At the scalar-relativistic r²SCAN level, an isolated neutral Zn–Nb atom pair (lowest-energy state found, with respect to the isolated atoms) (remark: not checked against measurements) shows a potential energy of interaction with the atoms 0.3 Å apart of 7895.5 eV, a potential energy of interaction with the atoms 0.35 Å apart of 5312.8 eV, a potential energy of interaction with the atoms 0.4 Å apart of 3688.7 eV, a potential energy of interaction with the atoms 0.45 Å apart of 2627.7 eV, a potential energy of interaction with the atoms 0.5 Å apart of 1931.2 eV and a potential energy of interaction with the atoms 0.6 Å apart of 1051.5 eV.
At the scalar-relativistic Hartree-Fock level, an isolated neutral H–Ta atom pair (lowest-energy state found, with respect to the isolated atoms) (remark: not checked against measurements) shows a potential energy of interaction with the atoms 0.07 Å apart of 7998.0 eV, a potential energy of interaction with the atoms 0.1 Å apart of 4559.2 eV, a potential energy of interaction with the atoms 0.125 Å apart of 3126.9 eV, a potential energy of interaction with the atoms 0.15 Å apart of 2246.1 eV, a potential energy of interaction with the atoms 0.2 Å apart of 1252.6 eV and a potential energy of interaction with the atoms 0.25 Å apart of 757.1 eV.
According to scalar-relativistic MP2, an isolated pair of neutral Ge and Ta atoms (lowest electronic state found, relative to the separate atoms) (remark: not checked against measurements; lacks spin-orbit coupling, which matters here) has a potential energy of interaction with the atoms 1 Å apart of 174.6 eV, a potential energy of interaction with the atoms 1.1 Å apart of 109.5 eV, a potential energy of interaction with the atoms 1.2 Å apart of 69.09 eV, a potential energy of interaction with the atoms 1.3 Å apart of 43.71 eV, a potential energy of interaction with the atoms 1.4 Å apart of 27.63 eV and a potential energy of interaction with the atoms 1.5 Å apart of 17.16 eV.
According to scalar-relativistic CCSD(T), an isolated neutral B–Rb atom pair (lowest-energy state found, with respect to the isolated atoms) (remark: not checked against measurements) has a potential energy of interaction with the atoms 0.4 Å apart of 811.6 eV, a potential energy of interaction with the atoms 0.45 Å apart of 590.5 eV, a potential energy of interaction with the atoms 0.5 Å apart of 440.1 eV, a potential energy of interaction with the atoms 0.6 Å apart of 261.8 eV, a potential energy of interaction with the atoms 0.7 Å apart of 166.2 eV and a potential energy of interaction with the atoms 0.8 Å apart of 108.3 eV.
According to scalar-relativistic PBE0, an isolated neutral Kr–Ba atom pair (lowest-energy state found, with respect to the isolated atoms) (remark: not checked against measurements) has a potential energy of interaction with the atoms 2.4 Å apart of 2.585 eV, a potential energy of interaction with the atoms 2.6 Å apart of 1.350 eV, a potential energy of interaction with the atoms 2.8 Å apart of 0.731 eV, a potential energy of interaction with the atoms 3 Å apart of 0.425 eV, a potential energy of interaction with the atoms 3.25 Å apart of 0.242 eV and a potential energy of interaction with the atoms 3.5 Å apart of 0.151 eV.
At the scalar-relativistic MP2 level, an isolated neutral Mg–Cu atom pair (lowest-energy state found, with respect to the isolated atoms) (remark: not checked against measurements) shows a potential energy of interaction with the atoms 1 Å apart of 54.08 eV, a potential energy of interaction with the atoms 1.1 Å apart of 33.75 eV, a potential energy of interaction with the atoms 1.2 Å apart of 21.62 eV, a potential energy of interaction with the atoms 1.3 Å apart of 14.10 eV, a potential energy of interaction with the atoms 1.4 Å apart of 9.247 eV and a potential energy of interaction with the atoms 1.5 Å apart of 5.986 eV.
At the scalar-relativistic r²SCAN level, an isolated neutral Li–Tl atom pair (lowest-energy state found, with respect to the isolated atoms) (remark: not checked against measurements) shows a potential energy of interaction with the atoms 0.125 Å apart of 9963.4 eV, a potential energy of interaction with the atoms 0.15 Å apart of 7068.9 eV, a potential energy of interaction with the atoms 0.2 Å apart of 3926.3 eV, a potential energy of interaction with the atoms 0.25 Å apart of 2427.2 eV, a potential energy of interaction with the atoms 0.3 Å apart of 1608.3 eV and a potential energy of interaction with the atoms 0.35 Å apart of 1106.4 eV.
According to scalar-relativistic LDA, an isolated neutral Cl–Ta atom pair (lowest-energy state found, with respect to the isolated atoms) (remark: not checked against measurements; lacks spin-orbit coupling, which matters here) has a potential energy of interaction with the atoms 1 Å apart of 126.1 eV, a potential energy of interaction with the atoms 1.1 Å apart of 80.79 eV, a potential energy of interaction with the atoms 1.2 Å apart of 50.82 eV, a potential energy of interaction with the atoms 1.3 Å apart of 30.94 eV, a potential energy of interaction with the atoms 1.4 Å apart of 17.89 eV and a potential energy of interaction with the atoms 1.5 Å apart of 9.207 eV.
According to scalar-relativistic Hartree-Fock, an isolated neutral Ne–V atom pair (lowest-energy state found, with respect to the isolated atoms) (remark: not checked against measurements) has a potential energy of interaction with the atoms 0.125 Å apart of 11310.8 eV, a potential energy of interaction with the atoms 0.15 Å apart of 8226.1 eV, a potential energy of interaction with the atoms 0.2 Å apart of 4712.8 eV, a potential energy of interaction with the atoms 0.25 Å apart of 2936.0 eV, a potential energy of interaction with the atoms 0.3 Å apart of 1966.8 eV and a potential energy of interaction with the atoms 0.35 Å apart of 1393.1 eV.
At the scalar-relativistic Hartree-Fock level, an isolated neutral Co–Mo atom pair (lowest-energy state found, with respect to the isolated atoms) (remark: not checked against measurements) shows a potential energy of interaction with the atoms 0.25 Å apart of 11477.9 eV, a potential energy of interaction with the atoms 0.3 Å apart of 7402.0 eV, a potential energy of interaction with the atoms 0.35 Å apart of 4954.0 eV, a potential energy of interaction with the atoms 0.4 Å apart of 3454.5 eV, a potential energy of interaction with the atoms 0.45 Å apart of 2462.8 eV and a potential energy of interaction with the atoms 0.5 Å apart of 1800.3 eV.
At the scalar-relativistic LDA level, an isolated neutral Rh–Xe atom pair (lowest-energy state found, with respect to the isolated atoms) (remark: not checked against measurements) shows a potential energy of interaction with the atoms 0.8 Å apart of 667.3 eV, a potential energy of interaction with the atoms 0.9 Å apart of 423.2 eV, a potential energy of interaction with the atoms 1 Å apart of 270.8 eV, a potential energy of interaction with the atoms 1.1 Å apart of 172.4 eV, a potential energy of interaction with the atoms 1.2 Å apart of 110.1 eV and a potential energy of interaction with the atoms 1.3 Å apart of 70.67 eV.
At the scalar-relativistic ωB97M-V level, an isolated neutral F–Mn atom pair (lowest-energy state found, with respect to the isolated atoms) (remark: not checked against measurements) shows a potential energy of interaction with the atoms 0.4 Å apart of 933.6 eV, a potential energy of interaction with the atoms 0.45 Å apart of 653.8 eV, a potential energy of interaction with the atoms 0.5 Å apart of 461.1 eV, a potential energy of interaction with the atoms 0.6 Å apart of 240.2 eV, a potential energy of interaction with the atoms 0.7 Å apart of 134.0 eV and a potential energy of interaction with the atoms 0.8 Å apart of 79.52 eV.
At the scalar-relativistic Hartree-Fock level, an isolated neutral Ru–Cs atom pair (lowest-energy state found, with respect to the isolated atoms) (remark: not checked against measurements) shows a potential energy of interaction with the atoms 0.35 Å apart of 9012.3 eV, a potential energy of interaction with the atoms 0.4 Å apart of 6233.3 eV, a potential energy of interaction with the atoms 0.45 Å apart of 4511.0 eV, a potential energy of interaction with the atoms 0.5 Å apart of 3355.0 eV, a potential energy of interaction with the atoms 0.6 Å apart of 1916.3 eV and a potential energy of interaction with the atoms 0.7 Å apart of 1114.3 eV.
At the scalar-relativistic PBE0 level, an isolated neutral Zn–Ta atom pair (lowest-energy state found, with respect to the isolated atoms) (remark: not checked against measurements; lacks spin-orbit coupling, which matters here) shows a potential energy of interaction with the atoms 1.6 Å apart of 12.03 eV, a potential energy of interaction with the atoms 1.8 Å apart of 5.279 eV, a potential energy of interaction with the atoms 2 Å apart of 2.071 eV, a potential energy of interaction with the atoms 2.2 Å apart of 0.522 eV, a potential energy of interaction with the atoms 2.4 Å apart of -0.130 eV and a potential energy of interaction with the atoms 2.6 Å apart of -0.310 eV.
According to scalar-relativistic r²SCAN, an isolated neutral Ti–Hf atom pair (lowest-energy state found, with respect to the isolated atoms) (remark: not checked against measurements; r2SCAN's free Ti atom has a configuration that isn't the lowest in CCSD(T); lacks spin-orbit coupling, which matters here) has a potential energy of interaction with the atoms 1 Å apart of 127.7 eV, a potential energy of interaction with the atoms 1.1 Å apart of 78.89 eV, a potential energy of interaction with the atoms 1.2 Å apart of 48.84 eV, a potential energy of interaction with the atoms 1.3 Å apart of 29.35 eV, a potential energy of interaction with the atoms 1.4 Å apart of 16.95 eV and a potential energy of interaction with the atoms 1.5 Å apart of 9.189 eV.
At the scalar-relativistic MP2 level, an isolated neutral Co–Zr atom pair (lowest-energy state found, with respect to the isolated atoms) (remark: not checked against measurements; far from CCSD(T), as second order isn't enough) shows a potential energy of interaction with the atoms 1.3 Å apart of 11.75 eV, a potential energy of interaction with the atoms 1.4 Å apart of 2.143 eV, a potential energy of interaction with the atoms 1.5 Å apart of -3.015 eV and a potential energy of interaction with the atoms 1.6 Å apart of -4.858 eV.
At the scalar-relativistic LDA level, an isolated neutral Mg–Ru atom pair (lowest-energy state found, with respect to the isolated atoms) (remark: not checked against measurements) shows a potential energy of interaction with the atoms 1.8 Å apart of 1.042 eV, a potential energy of interaction with the atoms 2 Å apart of -0.785 eV, a potential energy of interaction with the atoms 2.2 Å apart of -1.406 eV and a potential energy of interaction with the atoms 2.4 Å apart of -1.391 eV.
According to scalar-relativistic CCSD(T), an isolated neutral Al–Kr atom pair (lowest-energy state found, with respect to the isolated atoms) (remark: not checked against measurements) has a potential energy of interaction with the atoms 2.2 Å apart of 1.643 eV, a potential energy of interaction with the atoms 2.4 Å apart of 0.916 eV, a potential energy of interaction with the atoms 2.6 Å apart of 0.510 eV, a potential energy of interaction with the atoms 2.8 Å apart of 0.276 eV, a potential energy of interaction with the atoms 3 Å apart of 0.141 eV and a potential energy of interaction with the atoms 3.25 Å apart of 0.053 eV.
According to scalar-relativistic PBE0, an isolated neutral C–Os atom pair (lowest-energy state found, with respect to the isolated atoms) (remark: not checked against measurements; lacks spin-orbit coupling, which matters here) has a potential energy of interaction with the atoms 1.4 Å apart of -3.868 eV and a potential energy of interaction with the atoms 1.5 Å apart of -5.734 eV.
According to scalar-relativistic ωB97M-V, an isolated neutral Si–Nb atom pair (lowest-energy state found, with respect to the isolated atoms) (remark: not checked against measurements) has a potential energy of interaction with the atoms 0.2 Å apart of 10558.3 eV, a potential energy of interaction with the atoms 0.25 Å apart of 6474.4 eV, a potential energy of interaction with the atoms 0.3 Å apart of 4222.6 eV, a potential energy of interaction with the atoms 0.35 Å apart of 2913.5 eV, a potential energy of interaction with the atoms 0.4 Å apart of 2100.3 eV and a potential energy of interaction with the atoms 0.45 Å apart of 1535.2 eV.
At the scalar-relativistic PBE0 level, an isolated pair of neutral K and Nb atoms (lowest electronic state found, relative to the separate atoms) (remark: not checked against measurements) shows a potential energy of interaction with the atoms 2 Å apart of 2.441 eV, a potential energy of interaction with the atoms 2.2 Å apart of 1.031 eV, a potential energy of interaction with the atoms 2.4 Å apart of 0.260 eV and a potential energy of interaction with the atoms 2.6 Å apart of -0.139 eV.
At the scalar-relativistic CCSD(T) level, an isolated pair of neutral Kr and Re atoms (lowest electronic state found, relative to the separate atoms) (remark: not checked against measurements; lacks spin-orbit coupling, which matters here) shows a potential energy of interaction with the atoms 1.8 Å apart of 9.648 eV, a potential energy of interaction with the atoms 2 Å apart of 4.874 eV, a potential energy of interaction with the atoms 2.2 Å apart of 2.603 eV, a potential energy of interaction with the atoms 2.4 Å apart of 1.499 eV, a potential energy of interaction with the atoms 2.6 Å apart of 0.900 eV and a potential energy of interaction with the atoms 2.8 Å apart of 0.540 eV.
At the scalar-relativistic Hartree-Fock level, an isolated neutral B–Bi atom pair (lowest-energy state found, with respect to the isolated atoms) (remark: not checked against measurements) shows a potential energy of interaction with the atoms 0.5 Å apart of 713.9 eV, a potential energy of interaction with the atoms 0.6 Å apart of 410.8 eV and a potential energy of interaction with the atoms 0.7 Å apart of 243.8 eV.
At the scalar-relativistic Hartree-Fock level, an isolated neutral Sc–W atom pair (lowest-energy state found, with respect to the isolated atoms) (remark: not checked against measurements) shows a potential energy of interaction with the atoms 0.7 Å apart of 640.1 eV, a potential energy of interaction with the atoms 0.8 Å apart of 377.5 eV and a potential energy of interaction with the atoms 0.9 Å apart of 228.5 eV.
At the scalar-relativistic r²SCAN level, an isolated neutral O–Cl atom pair (lowest-energy state found, with respect to the isolated atoms) (remark: not checked against measurements) shows a potential energy of interaction with the atoms 1.4 Å apart of -2.437 eV.
According to scalar-relativistic r²SCAN, an isolated neutral Mn–Cs atom pair (lowest-energy state found, with respect to the isolated atoms) (remark: not checked against measurements) has a potential energy of interaction with the atoms 2.2 Å apart of 1.926 eV, a potential energy of interaction with the atoms 2.4 Å apart of 1.064 eV, a potential energy of interaction with the atoms 2.6 Å apart of 0.530 eV, a potential energy of interaction with the atoms 2.8 Å apart of 0.197 eV, a potential energy of interaction with the atoms 3 Å apart of 0.002 eV and a potential energy of interaction with the atoms 3.25 Å apart of -0.105 eV.
According to scalar-relativistic r²SCAN, an isolated neutral Sr–Bi atom pair (lowest-energy state found, with respect to the isolated atoms) (remark: not checked against measurements; lacks spin-orbit coupling, which matters here) has a potential energy of interaction with the atoms 1.8 Å apart of 15.24 eV, a potential energy of interaction with the atoms 2 Å apart of 7.076 eV, a potential energy of interaction with the atoms 2.2 Å apart of 2.863 eV, a potential energy of interaction with the atoms 2.4 Å apart of 0.802 eV, a potential energy of interaction with the atoms 2.6 Å apart of -0.318 eV and a potential energy of interaction with the atoms 2.8 Å apart of -0.922 eV.
At the scalar-relativistic MP2 level, an isolated neutral Li–Rh atom pair (lowest-energy state found, with respect to the isolated atoms) (remark: not checked against measurements) shows a potential energy of interaction with the atoms 1.4 Å apart of 1.237 eV, a potential energy of interaction with the atoms 1.5 Å apart of 0.240 eV, a potential energy of interaction with the atoms 1.6 Å apart of -0.254 eV, a potential energy of interaction with the atoms 1.8 Å apart of -1.013 eV and a potential energy of interaction with the atoms 2 Å apart of -1.671 eV.
According to scalar-relativistic Hartree-Fock, an isolated neutral Si–Ir atom pair (lowest-energy state found, with respect to the isolated atoms) (remark: not checked against measurements) has a potential energy of interaction with the atoms 0.6 Å apart of 848.8 eV, a potential energy of interaction with the atoms 0.7 Å apart of 502.1 eV and a potential energy of interaction with the atoms 0.8 Å apart of 308.8 eV.
According to scalar-relativistic CCSD(T), an isolated neutral Sc–Fe atom pair (lowest-energy state found, with respect to the isolated atoms) (remark: not checked against measurements) has a potential energy of interaction with the atoms 1.2 Å apart of 16.88 eV and a potential energy of interaction with the atoms 1.3 Å apart of 8.621 eV.
At the scalar-relativistic MP2 level, an isolated neutral Cr–Cr atom pair (lowest-energy state found, with respect to the isolated atoms) (remark: not checked against measurements) shows a potential energy of interaction with the atoms 0.25 Å apart of 6570.8 eV, a potential energy of interaction with the atoms 0.3 Å apart of 4201.2 eV, a potential energy of interaction with the atoms 0.35 Å apart of 2816.3 eV, a potential energy of interaction with the atoms 0.4 Å apart of 1977.8 eV, a potential energy of interaction with the atoms 0.45 Å apart of 1442.3 eV and a potential energy of interaction with the atoms 0.5 Å apart of 1048.6 eV.
At the scalar-relativistic r²SCAN level, an isolated neutral Nb–W atom pair (lowest-energy state found, with respect to the isolated atoms) (remark: not checked against measurements; lacks spin-orbit coupling, which matters here) shows a potential energy of interaction with the atoms 1.1 Å apart of 127.8 eV, a potential energy of interaction with the atoms 1.2 Å apart of 75.46 eV, a potential energy of interaction with the atoms 1.3 Å apart of 43.24 eV, a potential energy of interaction with the atoms 1.4 Å apart of 23.34 eV, a potential energy of interaction with the atoms 1.5 Å apart of 11.23 eV and a potential energy of interaction with the atoms 1.6 Å apart of 4.129 eV.